aqueous [IrCl6]³⁻ (octahedral, singlet) was studied in B3LYP-D4/C-PCM with 12 explicit outer waters, where its mean bond length from Ir to Cl equals 2.410 Å, its number of hydrogen bonds donated to the outer waters equals 0.00 and its number of hydrogen bonds accepted from the outer waters equals 10.
Within B3LYP-D4/C-PCM with 12 explicit outer waters, aqueous [IrCl5(H2O)]⁻ (octahedral, doublet) is found to have a mean bond length from Ir to Cl of 2.357 Å, a mean bond length from Ir to water of 2.046 Å, a number of hydrogen bonds donated to the outer waters of 2 and a number of hydrogen bonds accepted from the outer waters of 5.